4H-carborundum (P6₃mc), F–Si defect pair (Fᵢ–Si_C), 4H polytype, +3 charge state, C site with 4 Si neighbors at 1.89 Å by DFT-r2SCAN (remark: such values missed their lab check) -> initial-state C 1s binding-energy shift from the perfect crystal (one atom 2.4 Å from the defect's centre) 2.78 eV, initial-state C 1s binding-energy shift from the perfect crystal (mean over 2 atoms 2.8 Å from the defect's centre) 1.23 eV, initial-state C 1s binding-energy shift from the perfect crystal (mean over 2 atoms 3.2 Å from the defect's centre) 0.95 eV, initial-state C 1s binding-energy shift from the perfect crystal (mean over 2 atoms 3.3 Å from the defect's centre) 1.04 eV, initial-state C 1s binding-energy shift from the perfect crystal (one atom 3.5 Å from the defect's centre) 1.33 eV, initial-state C 1s binding-energy shift from the perfect crystal (one atom 4.4 Å from the defect's centre) 2.30 eV